Simulation summary

compound	space group	theory	remark	result	expt.
VC (vanadium monocarbide)	#63	RPA@r²SCAN	doubtful: it includes the strain energy of another functional's geometry	energy of formation 0.03 eV/atom	VC (Fm-3m): formation enthalpy = -100.83 kJ/mol (298 K)
Ge2Y	#139	DFT (PBEsol)	-	calculated band gap 0.00 eV	Ge2Y (phase not stated): band gap = 0 eV (a metal, no gap)
CdCoF5	#71	DFT (PBEsol)	doubtful: two programs disagree under PBEsol	net moment 0.57 μB/atom	-
grattarolaite (Fe3O7P)	-	r2SCAN meta-GGA	not the ground state	density 3.999 g/cm³; mean distance to the nearest neighbour 1.737 Å; lattice constant a 8.042 Å; lattice constant c 6.905 Å; mean distance from the Fe site to its 5 nearest neighbours 1.977 Å	density = 4.06 g/cm³ (single crystal, 298 K, X-ray diffraction), a = 7.994, c = 6.855 Å (grattarolaite)
Ge3Pu	#123	r2SCAN meta-GGA	-	volume 19.0 Å³/atom	-
AuTa2	#12	r²SCAN+rVV10	-	density of states within about 0.2 eV of the Fermi level 0.761 states/eV per atom	-
MoN2Ru3	#156	HSE06 hybrid DFT	-	density of states within about 0.2 eV of the Fermi level 0.521 states/eV per atom	-
Cl6OSTi	#2	rev-vdW-DF2	-	mean electron mass 2.66 m_e	-